Calculated properties

r2SCAN+rVV10 run on glassy MgAl2O4, one triplet O2 molecule, static geometry at the minimum-energy site of one simulation cell, centre 2.29 Å from the closest atom of the guest-free glass, closest contact O···Mg = 2.24 Å (remark: a learned potential made the glass; bonds of the glass change; the search can miss sites where the gas takes an electron or reacts) finished: net Bader charge on the molecule = -0.15 e, fraction of the gas-phase spin moment remaining localized on the molecule = 0.94, bond length of the molecule = 1.237 Å, maximum atomic displacement of the glass = 0.32 Å, glass strain energy = 0.22 eV